Within r2SCAN, CeCu2Al5 (Immm) is found to have a spectral reflectance R(λ) at 450 nm of 61 %, a spectral reflectance R(λ) at 550 nm of 63 %, a spectral reflectance R(λ) at 633 nm of 60 % and a spectral reflectance R(λ) at 650 nm of 60 %.